Computed values

rev-vdW-DF2 run on Al(C2H5)3 adsorbed on Al-terminated γ-TiAl(110) precovered with 17.5 F per nm², 1.37 nm² cell (remark: this method missed its lab check on clean surfaces; the surface itself rearranges; an adsorbed state may be short-lived; it may split as it lands; the layer has a lower arrangement that the search missed; the search may have missed a lower arrangement of the layer; may include a further rebuilding of the surface; it binds differently on the clean surface) finished: shift in adsorption energy vs. the clean surface (positive if weaker) = 0.12 eV